Calculated properties

compound & space group & case & method & remark & magnetic moment (per 16-atom cell, at 17.5% shear strain) [μB] & magnetic moment (per 16-atom cell, at 21% shear strain) [μB] & magnetic moment (per 16-atom cell, at 22.6% shear strain) [μB] & magnetic moment (per 16-atom cell, at 24.5% shear strain) [μB] \\
\hline
AlN & #186 & ordered alloy formed by replacing 1 out of every 8 N atoms with O, wz-Al8N7O, charge-neutral, SG Cm, shear loading on (10-10) along [-12-10], remaining stresses relaxed & r²SCAN & the cell distorts with no load, and only one orientation of that was followed & 1 & 1 & 1 & 1 \\